Calculated properties

formula  space group  case  method  remark  result
SrPbZr2O6  Pmm2, No. 25  +1.6% biaxial strain in the (010) plane  DFT-PBE  -  longest O bond length in the first coordination shell 2.127 angstrom; strain perpendicular to the (010) plane -1.034 %
HfTa2C3  I4/mmm, No. 139  +1.6% uniaxial strain along [100], other dimensions held  MACE-MPA-0 (machine-learned potential)  -  energy relative to the unstrained structure 5.754 meV per atom; σ (uniaxial, tension positive) 9.851 GPa
MoSSe  -  two-dimensional structure, +1.5% biaxial strain in its plane  DFT (LDA)  doubtful  E_vac − E_CBM 4.43 eV
sodium chromium oxide (NaCrO2)  C2/m, No. 12  -  mBJ  -  theoretical bandgap 3.56 eV
NiCu4  R-3m  -2.4% uniaxial strain along [0001]  DFT-PBEsol  -  volume 10.9 Å^3/atom
PbSnSeTe  P4/mmm, No. 123  -2% uniaxial strain along [110]  DFT (LDA)  -  volume 28.7 Å^3/atom
zinc silicon nitride (ZnSiN2)  P3m1, No. 156  -1.2% biaxial strain in the (0001) plane  AM05  -  theoretical bandgap 0.81 eV
LuGa2AlO6  R3, No. 146  -  HSE06@PBE  -  theoretical bandgap 5.16 eV